Computed values

compound, symmetry, case, theory, result
tetragonal Mo₂Cr, "I4/mmm, #139", -, PBE, average DOS within approximately ±0.2 eV of the Fermi level 0.721 states/eV per atom; Fermi-surface average of vF 5.619 10⁵ m/s
tetragonal FeCo₂Pd, "P4mm, #99", "(110) surface, 3.7 Å thin film", PBE, average DOS within approximately ±0.2 eV of the Fermi level 1.005 states/eV per atom; spin polarisation near the Fermi level -61.75 %; max. atomic spin moment ms 2.962 μ_B